Computed values

crystal, system, method, remark, lower limit of the common logarithm of the W(110)-to-SiO2 uptake-rate ratio at 150 °C, lower limit of the common logarithm of the W(110)-to-SiO2 uptake-rate ratio at 250 °C, "upper bound on log10 of the uptake-rate ratio, W(110) to SiO2, at 150 °C", "upper bound on log10 of the uptake-rate ratio, W(110) to SiO2, at 250 °C"
W(110) (clean) vs. a-SiO2 (4.1 OH nm⁻²), "initial uptake of HfI4 after the inhibitor bis(dimethylamino)dimethylsilane (100 Pa; a full layer wherever it stays), precursor supplied at 10 Pa", transition-state theory on rev-vdW-DF2//r²SCAN+rVV10 (no better than guessing on published processes), "this method missed its lab check on sticking probabilities; first steps on ideal surfaces, not a film's selectivity; one patch of a glass that a learned potential made; the limits are for a further step that takes 1 s or no time; the reference surface relaxed to a lower form; the slab has a lower form; this approach missed its lab check on selectivity; uptake on SiO2 may be too high; uptake on W(110) is rough", -7.4, -5.8, -1.9, -1.4